r2SCAN predicts that an O atom (bonded to 1 In, 1 Ga and 1 Zn; 3.59 Å from the defect) at an O vacancy holding one H (charge -1; as H on metal; the missing O was bonded to 3 In; nearest metals In at 2.0 Å, In at 2.6 Å, In at 2.9 Å, Zn at 3.1 Å and In at 3.6 Å) in amorphous InGaZnO4 with a low mass density of 4.75 g cm⁻³ (remark: not checked against measurements; a learned potential made the glass; metals trap two of the electrons, and in HSE06 such forms are almost never as stable as charge +1; without the cell's charged background, about 0.2 eV higher per unit of positive charge; with the core hole its sign may differ) has an initial-state O 1s binding-energy shift (relative to its element's mean in the defect-free film) of -0.07 eV and an initial-state O 1s binding-energy shift (relative to the same atom without the defect) of 0.02 eV.

harmonic transition-state theory on r2SCAN+rVV10//rev-vdW-DF2 predicts that the Langmuir–Hinshelwood step Mo(OH)Cl4* + H* → MoCl4* + H2O* on the Si-terminated (10-11) plane of hexagonal-phase MoSi2 (remark: the same calculation in rev-vdW-DF2 missed its lab check on barriers; the surface itself rearranges; the saddle is only one stage's, and another may be higher; DFT didn't follow the whole path) has a log10 of the forward rate constant in s⁻¹ (200 °C, per site at unit coverages) of -9.8, a log10 of the forward rate constant in s⁻¹ (300 °C, per site at unit coverages) of -5.8, a log10 of the forward rate constant in s⁻¹ (400 °C, per site at unit coverages) of -2.9 and a log10 of the backward rate constant in s⁻¹ (300 °C, per site at unit coverages) of 5.5.

rev-vdW-DF2 predicts that an ordered monolayer of the phosphonic acid C8H19O3P (R-PO(OH)2 → RPO3H* + ½ H2, R = octyl) on bare Co(0001) (remark: not checked against measurements; a small difference, which magnifies errors) has a reaction energy per added molecule (on going from 3.17 to 3.81 per nm², negative if favourable) of -2.2 eV and a reaction energy per added molecule (on going from 3.81 to 4.76 per nm², negative if favourable) of -2.7 eV.

detailed balance with unit sticking on r2SCAN+rVV10//rev-vdW-DF2 gives AlBr adsorbed on Mo(110) (remark: the same calculation in rev-vdW-DF2 missed its lab check on binding energies; some starts fell apart, so it may be short-lived) a log10 of the desorption rate constant in s⁻¹ (200 °C) of -17.7, a log10 of the desorption rate constant in s⁻¹ (300 °C) of -11.9 and a log10 of the desorption rate constant in s⁻¹ (400 °C) of -7.8.

rev-vdW-DF2 gives an ordered monolayer of the alcohol C8H18O (R-OH → RO* + ½ H2, R = octyl) on adsorbate-free Ru(0001) surface (5.29 molecules per nm², 1 per cell) (remark: this kind of calculation missed its lab check) a monolayer thickness (from the uncoated surface's top atom to the molecules', not counting H) of 10.8 Å.

HSE06//r2SCAN+rVV10 predicts that the removal of one surface atom as SiF(g) on Si(100)-(2×1), with one Cl on each dimer atom, after replacing 6.8 Cl per nm² by F (1.18 nm² cell) (remark: not checked against measurements; an upper bound) has a removal energy (at the easiest site found, with any ligands taken from the surface) of 5.99 eV.

ωB97M(2)//PBE0-D3(BJ) gives the gas-phase reaction Hf(OMe)3(OEt) → Hf(OMe)2(OEt) + OMe (remark: not checked against measurements) a bond dissociation enthalpy at 298 K of 485.0 kJ/mol.

rev-vdW-DF2 predicts that Mg(C5H5)2 in the solid state (molecular crystal, space group P21/c, 2 formula units per primitive cell, hypothetical packing copied from the Fe analogue) (remark: this method missed its lab check on differences between like compounds) has a change in zero-point energy on sublimation of -3.6 kJ/mol.

LAK + Landauer transport gives the antiphase boundary on (0 1 1) with displacement vector 1/2[1 0 0] in fluorite CoSi2 (remark: the same calculation in r2SCAN missed its lab check on pure metals' clean boundaries) a specific resistance of 1.30 fΩ m², a mean electron reflection probability of 50.7 % and a Landauer conductance per area of 0.3910 ×10¹⁵ S/m².

r2SCAN+rVV10 on rescaled rev-vdW-DF2 geometries gives the O_Si defect 0.6 Å beneath the Co/Si-terminated (100) surface of CoSi (O relaxes off the site) (remark: the same calculation in rev-vdW-DF2 missed its lab check on pure metals; the slab may have a lower magnetic state) a segregation energy (from the like site 4.4 Å deep, negative if this site is favored) of -2.22 eV.

RPBE-D3//r2SCAN+rVV10 gives CH4 adsorbate on a bare m-HfO2(-111) slab (coverage 0.76 per nm², intact) an adsorption energy (negative if bound) of -0.22 eV.

r2SCAN+rVV10 predicts that a gain peak (mostly the antisymmetric deformation of CH3 bonded to N) in the infrared difference spectrum (after less before, reacting groups only, field normal to the surface, 20 cm-1 line width) of the step O-H* + HfCp(NMe2)3 → O-Hf(C5H5)(NMe2)2* + HNMe2 on alpha-cristobalite SiO2 (101) surface carrying 4.9 × 10¹⁴ single silanols/cm² (1.6 nm² cell) (remark: not checked against measurements; the product may have lower forms) has an infrared intensity gained (per cell, as that of one line of the same height) of 8.8 km/mol.

RPBE//rev-vdW-DF2 predicts that SiCl2OCH(CH2N(CH3)2)(CH3) adsorbed on Ni/Si-terminated NiSi(111) (remark: the same calculation in rev-vdW-DF2 missed its lab check) has a formation energy (against CH4(g), NH3(g), H2O(g), SiH4(g), HCl(g) and H2(g)) of 3.56 eV.

HSE06 gives a Ni-on-In substitution in c-In2O3 (charge -1, spin 1, on the In site with 6 O at a mean 2.18 Å, about S6 symmetry, nucleus: Ni with 6 O at 2.15 Å, part of the defect and with the most spin) (remark: transition-metal guests' couplings missed their lab check; much of the isotropic part may be the PAW potential's error; the orbital term is left out, and may be large) an isotropic ⁶¹Ni hyperfine coupling a of 73.8 MHz.

rev-vdW-DF2 predicts that CH3N(CH3)CH2C(CH3)O on Ni(111) has a shortest bond from adsorbate C to surface Ni of 1.96 Å, a shortest bond from adsorbate O to surface Ni of 2.00 Å, a shortest bond from adsorbate N to surface Ni of 2.09 Å, a longest C-C bond length within the adsorbate of 1.53 Å, a C-O bond length within the adsorbate of 1.39 Å and a longest C-N bond length within the adsorbate of 1.49 Å.

dielectric-dependent range-separated hybrid r2SCAN predicts that isolated antimony adatom on an unsupported 2H-WS2 monolayer (remark: a charge is only barely stable; such values missed their lab check) has a transition level above valence band (0/-1) of 2.87 eV, a transition level below conduction band (0/-1) of 0.05 eV and a transition level relative to the vacuum level (0/-1) of -3.56 eV.

RPBE//rev-vdW-DF2 gives the reaction CH3Cl* → CH3* + Cl* on Si-terminated NiSi2(111) (remark: the reactant is unbound in this method, so this means little) an activation barrier from the adsorbed reactant of 1.07 eV.

r2SCAN predicts that H_i near the a-HfO2/a-Al2O3 interface (2.3 Å into the amorphous HfO2 from interface 2, bonded to 1 O at charge +1, bonded to 2 Hf at charge -1, Fermi level at the VBM of amorphous HfO2, against H2 molecules) (remark: one site in one model; its depth differs with its charge; not checked against measurements) has a formation energy (charge -1) of 3.26 eV.

ωB97X-D3(BJ) predicts that gaseous GeOCl (name: chlorooxogermanium) has a harmonic wavenumber (mode 1 of 3 in ascending order) of 156 cm-1, a harmonic wavenumber (mode 2 of 3 in ascending order) of 407 cm-1 and a harmonic wavenumber (mode 3 of 3 in ascending order) of 828 cm-1.

r2SCAN predicts that an In atom (with a share of the trapped electrons; neighbours O at 2.16, 2.17, 2.23, 2.28 and 2.31 Å; nearest metal Ga at 2.87 Å; 2.14 Å from the defect) at an O vacancy (charge 0; the missing O was bonded to 2 In, 1 Ga and 1 Zn; nearest metals Ga at 1.7 Å, In at 2.1 Å, In at 2.4 Å, Zn at 2.7 Å and Zn at 2.9 Å) in amorphous indium gallium zinc oxide with an atomic ratio of In:Ga:Zn = 2:1:3 (remark: not checked against measurements; a learned potential made the glass; it may ionize in a larger cell; with the core hole its sign may differ) has an initial-state In 1s binding-energy shift (relative to its element's mean in the defect-free film) of -0.07 eV and an initial-state In 1s binding-energy shift (relative to the same atom without the defect) of 0.26 eV.

PBE0-D3(BJ) on r2SCAN+rVV10 geometries predicts that the reaction Sn-O + HF → Sn-F + H-O of one molecule with one Sn-O bond in amorphous phase of SnO2 (at one 2.02 Å bond picked as typical, with the attacked Sn bonded to 6 O, and the leaving O to 3 Sn at angles of 123° and 139° to the bond) (remark: a learned potential made the glass; the molecule splits at another bond first; the attacked bond doesn't fully break) has a theoretical gap of the cell at Γ (in the product) of 3.17 eV.

rev-vdW-DF2//r2SCAN+rVV10 predicts that adsorbed SiBr4 on unpassivated Ge(100) with a p(2×2) buckled-dimer reconstruction (coverage 0.78 per nm², intact) (remark: the same calculation in r2SCAN+rVV10 missed its lab check; at best metastable, as a reacted form is lower in r2SCAN+rVV10) has an adsorption energy (negative if bound) of -0.49 eV.

ωB97M-V//ωB97X-D3(BJ) gives the reaction BeO⁺(g) → Be(g) + O⁺(g) (remark: not checked against measurements) a dissociation energy at 0 K of 8.51 eV.

CCSD(T)//PBE0-D3(BJ) gives the gas-phase reaction AlMe2(OiPr) + NH3 → AlMe2(NH2) + iPrOH (remark: not checked against measurements) a reaction enthalpy at 298 K of 44.8 kJ/mol.

optB88-vdW//rev-vdW-DF2 predicts that CH3N(CH2)CH3* → CH3N(CH2)CH2* + H* on the Al-terminated RuAl(100) surface (remark: not checked against measurements) has a reaction energy (each species adsorbed separately) of 0.04 eV.

PBEsol gives vacancy-compensated monoclinic P21/c ZrO2 (6.25 cation% La, 1.56% of O sites vacant) with the dopants in successively filled adjacent cation layers perpendicular to [010] of the polar phase (stress-free, Zr30La2O63 cell) (remark: not checked against measurements) an energy relative to the polar Pca21 phase of -30.1 meV per formula unit.

harmonic transition-state theory on optB88-vdW//rev-vdW-DF2 predicts that the reaction Al(CH3CH(CH2)CH3)(hfac)* → Al(hfac)* + CH3CH(CH2)CH3* on Al-terminated θ-CuAl2(001) (hfac: hexafluoroacetylacetonate) (remark: the same calculation in rev-vdW-DF2 missed its lab check on barriers) has a log10 of the forward rate constant in s⁻¹ (200 °C) of 0.1, a log10 of the forward rate constant in s⁻¹ (300 °C) of 2.4, a log10 of the forward rate constant in s⁻¹ (400 °C) of 4.0 and a log10 of the backward rate constant in s⁻¹ (300 °C, per site at unit coverages) of 10.5.

r2SCAN predicts that As on N's site in BN (F-43m) (neutral) has an on-site force constant of As (in any direction) of 51.4 eV/Å².

r2SCAN gives an O atom (bonded to 3 In; to 4 In without the defect; 2.83 Å from the defect) at interstitial H (charge -1; as a hydroxyl; nearest metals In at 2.6 Å, In at 2.6 Å, Zn at 2.7 Å, In at 2.8 Å and In at 2.8 Å) in amorphous indium gallium zinc oxide with an atomic ratio of In:Ga:Zn = 4:1:1 (remark: such values missed their lab check; a learned potential made the glass; metals trap two of the electrons, and in HSE06 such forms are almost never as stable as charge +1; the sign means little, as η is near 1) a quadrupole coupling C_Q of ¹⁷O of 3.66 MHz and a field-gradient asymmetry η of 0.99.

r2SCAN+rVV10 predicts that the reaction Si-CH3 + HF → Si-F + CH4 of one molecule with one Si-CH3 bond in hydrogenated amorphous silicon carbonitride (SiCN:H) with 39% H (modelled as Si36N22C28H54) (at one 1.86 Å bond picked as typical, with the attacked Si bonded to 3 N and 1 C, and the leaving C to 3 H and 1 Si at angles of 109°, 112° and 113° to the bond) (remark: this method missed its lab check on reaction energies; the glass is a bond-switching model) has a free energy of reaction (each gas at 1 bar, with the by-product removed to the gas, 25 °C) of -1.65 eV, a free energy of reaction (each gas at 1 bar, with the by-product removed to the gas, 400 °C) of -1.62 eV and a free energy of reaction (each gas at 1 bar, with the by-product removed to the gas, 900 °C) of -1.55 eV.

TASK on r2SCAN geometries gives crystalline InAs (F-43m) containing 6.25 Si_As impurities per hundred As sites (1.1×10²¹ cm⁻³) (periodic array of neutral dopants, at the undoped r2SCAN+rVV10 lattice, no spin-orbit coupling) (remark: the same calculation in HSE06 missed its lab check) a rise of the absorption edge of 0.583 eV, an optical effective mass of the holes of 0.468 m_e and a unscreened plasma energy of 1.81 eV.

r2SCAN+rVV10 gives polar o-ZrO2 co-doped on the cation sublattice with Y (3.12%) and Nb (3.12%) (stress-free, one quasi-random Zr30YNbO64 cell, single domain, axis 1 the long one and 3 along the polarization as counted from fluorite) (remark: not checked against measurements) a piezoelectric constant d33 of -2.7 pm/V, a piezoelectric constant d31 of -3.0 pm/V, a piezoelectric constant d32 of -3.1 pm/V, a piezoelectric constant d15 of -3.0 pm/V, a piezoelectric constant d24 of 8.8 pm/V and a piezoelectric constant d33,f of a clamped film (along c) of -4.63 pm/V.